Q: What does PET-OMAD-S (machine-learned potential) give for HfSiO4 [Cmmm]?
A: The lowest zone-center optical phonon frequency (negative if imaginary) is 141.8 cm⁻¹.

Task: estimate the PET-OMat-S (machine-learned potential) result for IrCoHfSi2 [No. 67].
Answer: lowest zone-center optical phonon frequency (negative if imaginary) 62.50 cm⁻¹

Q: What does MACE-MPA-0 (machine-learned potential) give for Cu2H2OS [Pm]?
A: The lowest zone-center optical phonon frequency (negative if imaginary) is 85.93 cm⁻¹.

Q: What does DFT (LDA) give for B5P3As2 [No. 160]?
A: The lowest zone-center optical phonon frequency (negative if imaginary) is 109.0 cm⁻¹.

Task: estimate the GFN1-xTB (tight binding) result for PtCo3Si8 [No. 47].
Answer: lowest zone-center optical phonon frequency (negative if imaginary) 27.76 cm⁻¹

Task: estimate the PET-MAD-S 1.6 (machine-learned potential) result for InGaAs2 [P3m1] (+1.5% biaxial strain in the (11-20) plane, other dimensions held).
Answer: lowest zone-center optical phonon frequency (negative if imaginary) 56.45 cm⁻¹

Task: estimate the DFT (LDA) result for alpha-germanium telluride.
Answer: lowest zone-center optical phonon frequency (negative if imaginary) 81.95 cm⁻¹

Task: estimate the rev-vdW-DF2 result for zinc-blende InP [F-43m] (+1% biaxial strain in the (001) plane).
Answer: lowest zone-center optical phonon frequency (negative if imaginary) 283.9 cm⁻¹

Q: What does DFT (r2SCAN) give for L12 PtFe3 [No. 221] (+1% biaxial strain in the (001) plane)?
A: The lowest zone-center optical phonon frequency (negative if imaginary) is 106.0 cm⁻¹.

Task: estimate the MACE-MPA-0 (machine-learned potential) result for Al2NP [No. 160] (+3% biaxial strain in the (0001) plane, other dimensions held).
Answer: lowest zone-center optical phonon frequency (negative if imaginary) 159.9 cm⁻¹

Q: What does MACE-MPA-0 (machine-learned potential) give for VRuHf2O8 [No. 35]?
A: The lowest zone-center optical phonon frequency (negative if imaginary) is 91.15 cm⁻¹.

Q: What does MACE-MPA-0 (machine-learned potential) give for ZrRu6Si6 [P6/mmm]?
A: The lowest zone-center optical phonon frequency (negative if imaginary) is -174.5 cm⁻¹.

Task: estimate the DFT (LDA) result for AuAl3 [No. 221].
Answer: lowest zone-center optical phonon frequency (negative if imaginary) 80.59 cm⁻¹

Q: What does PET-MAD-S 1.6 (machine-learned potential) give for hexagonal BaTiO3 [P63/mmc] (+2% uniaxial strain along [1-100])?
A: The lowest zone-center optical phonon frequency (negative if imaginary) is -156.6 cm⁻¹.

Q: What does MACE-MPA-0 (machine-learned potential) give for Hg3SiTe [No. 47]?
A: The lowest zone-center optical phonon frequency (negative if imaginary) is 19.41 cm⁻¹.

Q: What does PET-MAD-S 1.6 (machine-learned potential) give for NaLuS2 [R-3m]?
A: The lowest zone-center optical phonon frequency (negative if imaginary) is 125.1 cm⁻¹.

Q: What does DFT (LDA) give for hcp scandium?
A: The lowest zone-center optical phonon frequency (negative if imaginary) is 139.6 cm⁻¹.

Task: estimate the DFT-PBEsol result for barium fluoride (BaF2) [No. 225] (on the lattice of SrF2).
Answer: lowest zone-center optical phonon frequency (negative if imaginary) 292.0 cm⁻¹

Task: estimate the PET-MAD-S 1.6 (machine-learned potential) result for tetragonal tungsten trioxide [No. 129] (+1% uniaxial strain along [110]).
Answer: lowest zone-center optical phonon frequency (negative if imaginary) -186.8 cm⁻¹

Q: What does rVV10 give for α-lead(II) oxide [No. 129]?
A: The lowest zone-center optical phonon frequency (negative if imaginary) is 81.88 cm⁻¹.

Task: estimate the DFT-PBEsol result for BaB6 [Pm-3m].
Answer: lowest zone-center optical phonon frequency (negative if imaginary) 186.1 cm⁻¹

Q: What does DFT (r2SCAN) give for In3Lu [No. 221]?
A: The lowest zone-center optical phonon frequency (negative if imaginary) is 85.03 cm⁻¹.

Q: What does SevenNet-l3i5 (machine-learned potential) give for Cu3Co2 [No. 166]?
A: The lowest zone-center optical phonon frequency (negative if imaginary) is 55.82 cm⁻¹.

Task: estimate the PBE+D3(BJ) result for Ga2CaAs2 [No. 166] (+2% uniaxial strain along [11-20]).
Answer: lowest zone-center optical phonon frequency (negative if imaginary) 72.01 cm⁻¹

Task: estimate the DFT-PBEsol result for zinc blende aluminum nitride (-2% biaxial strain in the (111) plane).
Answer: lowest zone-center optical phonon frequency (negative if imaginary) 673.7 cm⁻¹

Task: estimate the rigid-ion Morse (force field) result for BST50 (BaSrTi2O6) [No. 38] (+2.4% biaxial strain in the (001) plane, other dimensions held) (remark: doubtful).
Answer: lowest zone-center optical phonon frequency (negative if imaginary) 101.9 cm⁻¹

Task: estimate the DFT (LDA) result for ordered Ge0.375Si0.625 [No. 156] (-1.5% biaxial strain in the (0001) plane).
Answer: lowest zone-center optical phonon frequency (negative if imaginary) 61.48 cm⁻¹

Task: estimate the DFT-PBEsol result for PbSi7 [No. 38].
Answer: lowest zone-center optical phonon frequency (negative if imaginary) 33.41 cm⁻¹

Task: estimate the MACE-MPA-0 (machine-learned potential) result for CrMgO2 [No. 123] (remark: not the ground state).
Answer: lowest zone-center optical phonon frequency (negative if imaginary) -228.6 cm⁻¹

Task: estimate the EAM (force field) result for D022 titanium trialuminide (-2.4% uniaxial strain along [110]) (remark: doubtful: it relaxed to a cell whose proportions differ from the given one's by over 8%).
Answer: lowest zone-center optical phonon frequency (negative if imaginary) 156.5 cm⁻¹

Task: estimate the DFT-PBE result for HgCdSSe [No. 156].
Answer: lowest zone-center optical phonon frequency (negative if imaginary) 27.91 cm⁻¹

Task: estimate the DFT (r2SCAN) result for a sheet of ordered In0.5Ga0.5S.
Answer: lowest zone-center optical phonon frequency (negative if imaginary) 56.67 cm⁻¹